At the DFT (r2SCAN) level, the (110) surface of Ba3Ga2 intermetallic (C2/c) (12.3 Å film) shows a work function of 2.26 eV. At the DFT (r2SCAN) level, the (101) surface of La5Ga4Al intermetallic (P4/mmm) (7.3 Å film) shows a work function of 3.28 eV. At the DFT (r2SCAN) level, the (001) surface of Rh4InSn6 (I-42m) (9.7 Å film) shows a work function of 4.70 eV. According to optB88-vdW, the (10-11) surface of Ir3Zn2 intermetallic (R-3m) (7.1 Å film) has a work function of 5.12 eV. According to MVS, a (010) thin film of Nb3Mo2Ru intermetallic (about 14 Å thick ({110} on the underlying cubic axes), with Pt for the outermost Ru) has a work function of 4.45 eV. At the GAM level, a (110) film of Sr2PdAg (about 13 Å thick, with Au for the outermost Ag) shows a work function of 2.61 eV. At the TASK level, a two-dimensional crystal of NbMo3S4Se4 shows a work function of 5.64 eV. At the DFT (r2SCAN) level, the (010) surface of Ta3Mo2Rh intermetallic (Cmmm) (13.4 Å film) shows a work function of 4.81 eV. According to BEEF-vdW, the (101) surface of strontium yttrium copper oxide (Sr2YCu3O6) (P4/mmm) (7.1 Å film) has a work function of 3.70 eV. At the DFT (r2SCAN) level, the (0001) surface of CaAu3Zn3 intermetallic (P6_3/m) (8.4 Å film) shows a work function of 3.65 eV. According to DFT-PBEsol, the (110) surface of ScVAu4 intermetallic (P4/mmm) (9.7 Å film) has a work function of 4.50 eV. According to hybrid DFT (HSE06), a (100) film of Mg2LaSnGe (about 9 Å thick) has a work function of 3.67 eV. According to hybrid DFT (HSE06), the (010) surface of Ca3Ni2Sn4 (C2/m) (9.1 Å film) has a work function of 3.89 eV. According to DFT-PBEsol, a (0001) thin film of TaNb2Co9 intermetallic (about 12 Å thick (on the ordered crystal's own axes), with Al for the outermost Co) has a work function of 4.31 eV. According to DFT (r2SCAN), the (010) surface of MnFe2Ni3 intermetallic (Amm2) (6.9 Å film) has a work function of 4.42 eV. According to vdW-DF3-opt2, a (11-20) thin film of Ba2Pt intermetallic (about 9 Å thick, with Cu for the outermost Pt) has a work function of 2.70 eV. At the optPBE-vdW level, the (11-20) surface of Sc4Pd2NiZn intermetallic (R-3m) (4.6 Å film) shows a work function of 3.52 eV. At the BEEF-vdW level, the (100) surface of BaTiRhP2 (I-4m2) (5.9 Å film) shows a work function of 3.97 eV. According to DFT (LDA), a Nb_Ti center in a sheet of titanium tin sulfide (TiSn2S6) (1 in 4) has a work function of 6.43 eV. According to hybrid DFT (HSE06), the (11-20) surface of VW2CN2 (P-6m2) (7.1 Å film) has a work function of 4.93 eV. At the DFT (r2SCAN) level, the (110) surface of Sc2Zr2Ag intermetallic (I4/mmm) (4.5 Å film) shows a work function of 3.48 eV. At the DFT-PBEsol level, the (010) surface of IrNi5Zn6 intermetallic (Cmmm) (18.3 Å film) shows a work function of 4.85 eV. At the DFT (r2SCAN) level, the (11-20) surface of Ir (R-3m) (10.8 Å film) shows a work function of 4.92 eV. Measurements on Ir (Fm-3m) find a work function of 5.2 eV. At the hybrid DFT (HSE06) level, the (001) surface of ZrGe3 (Cmcm) (5.7 Å film) shows a work function of 4.38 eV.